{"formula": "GeSiN2O", "sg": "Cc, #9", "xc": "revPBE", "remark": "doubtful: it includes the strain energy of another functional's geometry", "heat of formation [eV/atom]": -0.85}
{"formula": "ZnSn5O6", "sg": "Cm, #8", "xc": "r2SCAN+rVV10", "remark": "doubtful: it includes the strain energy of another functional's geometry", "heat of formation [eV/atom]": -1.44}
{"formula": "ScGa3B3", "sg": "R3m, #160", "xc": "r²SCAN", "remark": "doubtful: it includes the strain energy of another functional's geometry", "heat of formation [eV/atom]": 0.23}
{"formula": "Mg2CuGeO4", "sg": "Cm, #8", "xc": "r²SCAN", "remark": "doubtful: it includes the strain energy of another functional's geometry", "heat of formation [eV/atom]": -1.86}